Computed values

rev-vdW-DF2 run on the reaction PtO(Cp)* → Pt(Cp)* + O* on Pt(111) finished: transition-state Pt–O bond length for the bond being broken = 2.39 Å, TS imaginary mode frequency with a frozen slab (absolute value) = 158 1/cm, net adsorbate charge at the transition state from Bader analysis = -0.42 e, ZPE(TS) − ZPE(reactant state) = -0.03 eV